DFT results

Calculations on orthorhombic AlCoV in #63 with DFT-r2SCAN yield a bulk modulus of 175 GPa.

Calculations on orthorhombic CaGeO₃ perovskite with DFT-r2SCAN yield an electron effective mass of 0.51 m_e.

Calculations on triclinic C₁₁H₉Cl₂N₃O in #2 with r2SCAN+rVV10 yield a nearest neighbours (C–H) of 1.08 Å, a nearest neighbours (C–O) of 1.21 Å, a nearest neighbours (C–N) of 1.32 Å, a nearest neighbours (C–C) of 1.37 Å, a nearest neighbours (N–N) of 1.38 Å and a nearest neighbours (C–Cl) of 1.72 Å.

With r2SCAN+rVV10, we obtain for trigonal CaI₂ in #164 a bulk over shear modulus of 1.75, a longitudinal sound speed of 2.48 km/s, a transverse sound speed of 1.42 km/s, a mean sound speed of 1.57 km/s, a Debye temperature of 137 K and a minimum lattice thermal conductivity of 0.25 W/(m K).

With r2SCAN+rVV10, we obtain for monoclinic AlBiSe in #11 a formation energy of -0.50 eV/atom.

Calculations on monoclinic Br₂IIn in #12 with r2SCAN+rVV10 yield a hole mass (at 2° from [101]) of 0.57 m_e, a hole mass (along b) of 2.2 m_e and a hole mass (at 2° from [10−1]) of 4.5 m_e.

With DFT-r2SCAN, we obtain for cubic AlCaSrZn in #216 a reflectance (450 nm) of 64 %, a reflectance (550 nm) of 59 %, a reflectance (633 nm) of 52 % and a reflectance (650 nm) of 51 %.

Calculations on RbAsSe3 in P21 with r2SCAN+rVV10 shifted to the HSE06 gap yield a calculated onset above band gap of 0.03 eV, an onset of direct absorption at 10 per μm of 2.34 eV, a direct absorption at 589 nm of 3.4 per μm and an efficiency of an ideal solar cell 0.5 μm thick by direct absorption of 22.8 %.

Calculations on monoclinic C₁₂H₆MnN₂O₄ in #15 with r2SCAN+rVV10 yield a mean Bader charge (Mn) of 1.60 e, a mean Bader charge (C) of 0.46 e, a mean Bader charge (O) of -1.28 e, a mean Bader charge (N) of -1.33 e and a mean Bader charge (H) of 0.11 e.

Calculations on trigonal ordered Sr₀.₅Ca₀.₅PtZn in #164 with DFT-r2SCAN yield a shear modulus of 26.5 GPa, a Young's modulus of 70.3 GPa, a Poisson ratio of 0.33, a density of 8.16 g/cm³, a hydrostatic bulk modulus of 60.1 GPa and a universal anisotropy index of 0.62.

With DFT-r2SCAN, we obtain for hexagonal InPdTm in #189 a permittivity at 633 nm (ε1) of -1.6 and a permittivity at 633 nm (ε2) of 15.

With DFT-r2SCAN, we obtain for Ni6Cu5Al in Immm a nearest neighbours (Ni–Cu) of 2.46 Å and a nearest neighbours (Ni–Al) of 2.47 Å.

Calculations on tetragonal B₂Mn₂Sc in #139 with DFT-r2SCAN yield a calculated band gap of 0.00 eV.

With DFT-r2SCAN, we obtain for tetragonal Au₈BaZn₄ in #139 a volume of 18.2 Å³/atom.

With DFT-r2SCAN, we obtain for monoclinic AlCeCo in #12 an electrons per atom (filled shells, Al 3p) of 2.1 and a band centre from the Fermi level (filled shells, Al 3p) of -2.50 eV.

Calculations on CsYIn2I6 in R3 with r2SCAN+rVV10 yield an electrons per atom (filled shells, I 5p) of 5.4 and a band centre from the valence band top (filled shells, I 5p) of -2.45 eV.